Computed values

[HSE06] RaGaAs (P3m1), neutral As-on-Ga antisite, 27-atom cell: theoretical largest eigenvalue gap in the neighborhood of the Fermi level = 0.491 eV, theoretical E_LUMO − E_HOMO = 0.491 eV